[rev-vdW-DF2] one Ru atom on free-standing monolayer 1H-NbS2 with two S vacancies, one in each face and as close as they can be, at the transition state for passing through (remark: the spin state depends on the k-mesh): site-projected moment of Ru (Hirshfeld scheme) = 0.26 μB, spin moment of the whole cell (N↑ − N↓) = 1.28 μB
[r2SCAN meta-GGA] H_i in a-In-Ga-Zn-O (In:Ga:Zn = 10:1:1), charge state +1, H forms a hydroxyl on an O with one Zn (2.08 Å) and two In neighbours (2.18, 2.35 Å), nearest other O 1.95 Å from H (remark: a learned potential made the glass; this method's wavenumbers just missed their lab check): O-H stretching mode frequency (harmonic) = 3382 cm^-1, bond length d(O-H) = 0.985 Å, net Bader charge of H = 0.61 e